When Ir2RhSn3Y3 [P-62m] is calculated with r2SCAN meta-GGA, the electrons per atom (filled shells, Y 4d) is 2.1, the band centre from the Fermi level (filled shells, Y 4d) is -2.52 eV, the electrons per atom (filled shells, Rh 4d) is 8.5, the band centre from the Fermi level (filled shells, Rh 4d) is -2.50 eV, the electrons per atom (filled shells, Ir 5d) is 8.2 and the band centre from the Fermi level (filled shells, Ir 5d) is -2.32 eV. When Mn7Fe(PO4)12 [P1] is calculated with r2SCAN+U, the net moment is 0.13 μB/atom. When Cs3PaSc3Se8 [R-3m] is calculated with r2SCAN+rVV10, the electron density of states mass is 0.66 m_e, the effective density of conduction states at 300 K is 1.3e+19 per cm³, the distance to the next conduction band of its spin is 0.15 eV, the hole density of states mass is 15 m_e, the effective density of valence states at 300 K is 1.4e+21 per cm³ and the distance to the next valence band of its spin is 1.56 eV. When Ga5Pt2 [C2/c] is calculated with r2SCAN meta-GGA, the mean Bader basin volume (Pt) is 22.2 Å³ and the mean Bader basin volume (Ga) is 15.2 Å³. We ran r2SCAN meta-GGA on O6SbScYb2 [P2_1/c] and found that its field gradient Vzz (Sc) is 0.74 ×10²¹ V/m², its field gradient's asymmetry (Sc) is 0.58, its quadrupole coupling size (Sc) is 3.92 MHz, its highest NQR line (Sc) is 0.811 MHz, its field gradient Vzz (Sb) is -1.80 ×10²¹ V/m² and its field gradient's asymmetry (Sb) is 0.73. When RhSnSr [P4/nmm] is calculated with r2SCAN+rVV10, the interband ε2 (0.5 eV) is 15, the interband ε2 (0.75 eV) is 18, the interband ε2 (1 eV) is 16, the interband ε2 (1.25 eV) is 19, the interband ε2 (1.5 eV) is 18 and the interband ε2 (2 eV) is 15. We ran r2SCAN meta-GGA on TiRhAs [Pnma] and found that its plasma frequency is 1.01 eV, its rms Fermi velocity is 2.24 ×10⁵ m/s, its resistivity times mean free path is 115 ×10⁻¹⁶ Ω m², its lowest plasma frequency is 0.96 eV, its highest plasma frequency is 1.07 eV and its resistivity times mean free path along best axis is 107 ×10⁻¹⁶ Ω m². We ran r2SCAN+U+rVV10 on Br3Co [C2/m] and found that its states at the Fermi level is 0.84 per eV per atom. When Na3O8PdTl3 [R-3m] is calculated with r2SCAN meta-GGA, the volume is 13.8 Å³/atom. When pyrochlore Mn2O7Tl2 is calculated with r2SCAN+U, the gap slope with pressure is 18.0 meV/GPa, the computed gap slope with log volume is -3.53 eV, the computed least direct gap slope with log volume is -3.89 eV, the log moment slope with log volume is 0.75 and the hydrostatic bulk modulus is 196 GPa. When C8H8Cl2CoN4S2 [C2/c] is calculated with r2SCAN+rVV10 shifted to the HSE06 gap, the refractive index at long wavelengths is 1.87, the electronic permittivity is 3.49, the refractive index at 589 nm is 1.93, the birefringence at long wavelengths is 0.287, the birefringence at 589 nm is 0.331 and the Abbe number is 17. We ran r2SCAN meta-GGA on Pd2Pt2S3Se [P-4m2] and found that its permittivity at 633 nm (ε1) is 14 and its permittivity at 633 nm (ε2) is 15. When C6H11NO4 [C2] is calculated with r2SCAN+rVV10, the electrons per atom (filled shells, C 2p) is 2.6, the band centre from the valence band top (filled shells, C 2p) is -4.81 eV, the electrons per atom (filled shells, H 1s) is 0.6, the band centre from the valence band top (filled shells, H 1s) is -5.20 eV, the electrons per atom (filled shells, O 2p) is 4.6 and the band centre from the valence band top (filled shells, O 2p) is -2.92 eV. We ran r2SCAN+rVV10 on NaSCN·2H2O [C2/c] and found that its field gradient Vzz (S) is 21.7 ×10²¹ V/m², its field gradient's asymmetry (S) is 0.01, its quadrupole coupling size (S) is 36.4 MHz and its highest NQR line (S) is 18.2 MHz. We ran r2SCAN meta-GGA on ZrTiMo [Imma] and found that its mean Bader basin volume (Zr) is 17.4 Å³, its mean Bader basin volume (Ti) is 13.6 Å³ and its mean Bader basin volume (Mo) is 24.4 Å³. When Ga2Ti3W [P4/mmm] is calculated with r2SCAN meta-GGA, the log moment slope with log volume is 2.63 and the hydrostatic bulk modulus is 146 GPa.